{"formula": "HfTi2N3", "sg": "Immm", "xc": "PBEsol", "mixing enthalpy with respect to Fm-3m HfN and Fm-3m TiN [meV atom⁻¹]": 22.88, "Poisson's ratio from the Hill-averaged bulk and shear moduli": 0.239, "longitudinal wave speed cL in a polycrystal [km/s]": 7.803, "polycrystalline shear wave velocity [km/s]": 4.569, "Debye temperature from elastic constants [K]": 698.5}